formula; space group; case; theory; remark; result
TaNi14Zn; P4/mmm; neutral Zn-on-Ni antisite (site 5 of 5), 32-atom cell; r2SCAN; -; "density of states N(E) averaged over approximately EF ± 0.4 eV 0.904 states/eV per atom; spin polarisation near the Fermi level -63.21 %; cell spin magnetic moment 12.26 Bohr magnetons; highest spin magnetic moment among all atomic sites 0.970 Bohr magnetons"
CdNa2O4Ti; I-4, tetragonal; -; MACE-MPA-0 (machine-learned potential); -; "elastic stiffness constant C44 30.94 GPa; Poisson's ratio from the Hill-averaged bulk and shear moduli 0.341; isotropic aggregate VP 4.908 km s⁻¹; speed of sound (shear waves, polycrystal) 2.412 km s⁻¹; elastic Debye temperature θD 322.2 K"
IrPt3; P4/nmm; (100) surface, 5.5 Å film; HSE06; doubtful: it includes the strain energy of another functional's geometry; γ_surf 1.95 J m-2
BiInTe3; P-1, triclinic; neutral Bi vacancy, 30-atom cell; r²SCAN+D3(BJ); -; "mean outward relaxation of the nearest neighbours around the defect -0.628 Å; largest host-atom relaxation distance 2.682 Å"
IrMgO4; Pnc2, orthorhombic; P dopant on an O site (next to 2 Ir and 1 Mg), 1 in 16; r²SCAN+rVV10; doubtful: it includes the strain energy of another functional's geometry; substitution energy 1.48 eV
AsCuLiRb; P21/m, monoclinic; -; PBEsol; -; effective mass of electrons 0.29 m_e
In2S3; R-3c, rhombohedral; As dopant on a S site, 1 in 18; r2SCAN; -; "lattice constant a 6.638 Å; c-axis length 17.77 Å; average of the 4 shortest interatomic distances from the doping site 2.728 Å; volumetric strain based on volume per atom 1.169 %"
BrI2La; -; S dopant on a Br site in a sheet, 1 in 8; r2SCAN; -; ionization potential 6.60 eV
O4PtRu; I41md, tetragonal; neutral Ru vacancy, 24-atom cell, from the pure elements; LDA; doubtful: it includes the strain energy of another functional's geometry; formation enthalpy 5.04 eV
AgCl6Li2Mn; P1, triclinic; neutral interstitial Cl, 30-atom cell, from the pure elements; r2SCAN; -; formation enthalpy 1.62 eV
BiCu4Sn3; Pmm2, orthorhombic; Sb dopant on a Bi site, 1 in 4; HSE06; -; density of states N(E) averaged over approximately EF ± 0.4 eV 0.313 states/eV per atom
Ag4Cu4Pt3Ru3; P-1, triclinic; -; optB88-vdW; doubtful: it includes the strain energy of another functional's geometry; formation energy per atom 0.16 eV/atom